[HISS] interstitially incorporated H in amorphous In–Ga–Sn–Zn–O (atomic ratio In:Ga:Sn:Zn = 2:1:1:2), N = 145 atoms, sample 6 (remark: a learned potential made the glass; the activation energy is too high, to judge by measurements on In-Ga-Zn oxides): long-range diffusion barrier relative to the most stable site, q = +1 = 1.66 eV
[r²SCAN] H at an interstitial site in amorphous In-W-Zn oxide (In:W:Zn = 3:1:2 at. ratio), N = 155 atoms, sample 6 (remark: a learned potential made the glass; the activation energy is too high, to judge by measurements on In-Ga-Zn oxides): long-range diffusion barrier relative to the most stable site, q = +1 = 1.22 eV
[r²SCAN] interstitial H in amorphous In-Hf oxide (In:Hf = 5:1), 155-atom sample no. 3 (remark: a learned potential made the glass; the activation energy is too high, to judge by measurements on In-Ga-Zn oxides): long-range diffusion barrier relative to the most stable site, q = +1 = 1.23 eV